At the MACE-MPA-0 (machine-learned potential) level, Si5C2Ge3 [No. 160] shows a ΔEf of 0.31 eV atom⁻¹.
At the PET-OMat-S (machine-learned potential) level, La2GaAl2Ge [No. 187] shows a ΔEf of -0.67 eV atom⁻¹.
At the AM05 level, CaYZn2Ga4 [No. 38] (remark: doubtful: it includes the strain energy of another functional's geometry) shows a ΔEf of -0.47 eV atom⁻¹.
According to PBEsol, ZrAg2 [No. 139] has a ΔEf of -0.10 eV atom⁻¹.